First-principles data

crystal & case & theory & remark & core-level Hf 4f7/2 binding energy (from the vacuum level of the adsorbate-free surface, calibrated to one measured line) [eV] \\
\hline
HfO$_{2}$($\bar{1}$11) (monoclinic, clean surface) & surface Hf atom (bonded to 6 O, and to C of the adsorbate; 0.8 Å below the adsorbate-free surface's top heavy atom) beside intact adsorbed InMe3, surface coverage 0.76 nm⁻² & r2SCAN ΔSCF on r2SCAN+rVV10 geometries & its lab check passed, but had no case like this; its calibration, in a metal, may not carry over; less sure for a transition metal in a compound & 21.62 \\
α-cristobalite SiO$_{2}$(101) with 4.9 Q³ silanols/nm² & Hf atom (in C8H21HfN2; bonded to H and 2 N, and to 2 O of the surface) of the adsorbed product of the step O-Hf(NEt2)3* → O-HfH(NEt2)2* + EtN=CHMe (earlier: Hf(NEt2)4 binds at O-H and loses NEt2 as HNEt2), surface coverage 0.61 nm⁻² & HSE06 ΔSCF on r2SCAN+rVV10 geometries & its lab check passed, but had no case like this; its calibration, in a metal, may not carry over; the product may have lower forms; less sure for a transition metal in a compound & 20.85 \\